Computed values

We ran r2SCAN ΔSCF on r2SCAN+rVV10 geometries on a surface Ru atom (bonded to 6 Al and 4 Ru, and to N and O of the adsorbate; level with the adsorbate-free surface's top heavy atom) beside reacted NO (split into N (on Al and Ru) and O (on Al and Ru)) on bare RuAl (110) substrate (surface coverage 1.00 nm⁻²) (remark: its lab check passed, but had no case like this; other products may be lower) and found that its core-level Ru 3d5/2 binding-energy shift (relative to the substrate's own line) is 0.72 eV, its initial-state part of the Ru 3d5/2 shift (relative to the substrate's own line) is 0.82 eV and its final-state (screening) part of the Ru 3d5/2 shift (relative to the substrate's own line) is -0.10 eV.